At the r²SCAN level, an In atom (with a share of the trapped electrons; neighbours O at 2.14, 2.20, 2.23 and 2.23 Å; nearest metal Zn at 2.58 Å; 1.97 Å from the defect) at an O vacancy holding one H (charge -1; as H on metal; the missing O was bonded to 1 In, 1 Ga and 1 Zn; nearest metals Zn at 1.6 Å, In at 2.0 Å, Ga at 2.5 Å, Zn at 3.1 Å and Zn at 3.5 Å) in a-InGaZnO₄ (cooling rate 270 K/ps) (remark: such values missed their lab check, which had only other elements; a learned potential made the glass; it may ionize in a larger cell; metals trap two of the electrons, and in HSE06 such forms are almost never as stable as charge +1; includes a lasting rearrangement of the glass) shows a ¹¹⁵In NQCC (C_Q) of 365 MHz and an asymmetry parameter η of the electric field gradient tensor of 0.61.